Zr3MnAl3Ge2 [P-62m] was studied in DFT (r2SCAN), where its enthalpy of formation equals -0.60 eV/atom.
Within DFT (r2SCAN), orthorhombic HfZr₁₂Bi₃ [Pmmm, #47] is found to have an enthalpy of formation of -0.21 eV/atom.
BiMg2SbO6 [R3] was studied in DFT (r2SCAN), where its enthalpy of formation equals -2.06 eV/atom.
Within r²SCAN+rVV10, monoclinic Cs₃ThI₇ [Cm, #8] is found to have an enthalpy of formation of -1.58 eV/atom.